DFT results

r2SCAN predicts that an extra La atom in porous organosilicate glass (SiCOH) with two methyl groups to three Si (charge +1, mean over cells) (remark: the glass is a bond-switching model; a saddle is unconfirmed) has a Bader charge of La at the highest-energy point of the migration path of 2.15 e, a total magnetisation at the diffusion saddle point of 0.0 μ_B, a nearest-neighbour distance of La at the migration saddle point of 2.04 Å and a host strain energy at the saddle point of the hop of 10.06 eV.